Simulation summary

transition-state theory on rev-vdW-DF2//r2SCAN+rVV10 predicts that MoCl5 adsorbed on a full inhibitor layer of trimethylamine (bound by NMe3 → C3H8N* + ½ H2; 3.4 per nm²), less one molecule per cell, on bare W(110) (1.48 nm² cell) (remark: not checked against measurements; with estimated vibrations) has an activation energy of non-dissociative desorption at 400 °C (Arrhenius) of 3.99 eV, a base-10 logarithm of the rate constant for desorption of the intact molecule in s⁻¹ at 250 °C of -19.8, a base-10 logarithm of the rate constant for desorption of the intact molecule in s⁻¹ at 400 °C of -11.2 and a base-10 logarithm of the rate constant for desorption of the intact molecule in s⁻¹ at 550 °C of -5.8.
transition-state theory on rev-vdW-DF2//r2SCAN+rVV10 (no better than guessing on published processes) gives the initial uptake of bis(ethylcyclopentadienyl)ruthenium after the inhibitor acetylacetone (enol) (100 Pa; a full layer wherever it stays) on bare ruthenium(0001) versus amorphous HfO2, OH coverage 6.7 nm⁻² (precursor at 10 Pa) (remark: this method missed its lab check on sticking probabilities; first steps on ideal surfaces, not a film's selectivity; one patch of a glass that a learned potential made; this approach missed its lab check on selectivity; uptake on HfO2 is rough; uptake on Ru(0001) is rough) a log10 of the uptake selectivity for Ru(0001) over HfO2 (ratio of rates) at 150 °C of 42.3 and a log10 of the uptake selectivity for Ru(0001) over HfO2 (ratio of rates) at 250 °C of 34.3.